Simulation summary

Q: What does GGA-PBE give for LaTiAl2O6 (No. 164)?
A: The DOS near EF (about ±0.2 eV) is 0.366 states/eV per atom, the spin polarization around the Fermi energy is 99.86 % and the largest atomic spin magnetic moment is 0.891 μ_B.